Calculated properties

r2SCAN predicts that V_O defect in the interface region of a-Al₂O₃ on a-InGa₃Zn₂O₈ (1.1 Å from interface 1 on the amorphous InGa₃Zn₂O₈ side) (remark: one site in one model; one charge is only metastable; the glass itself may hold the carrier; a lower structure may be missing; the same calculation in HSE06 missed its lab check) has a (+2/0) charge transition level above the a-InGa₃Zn₂O₈ VBM of 2.52 eV.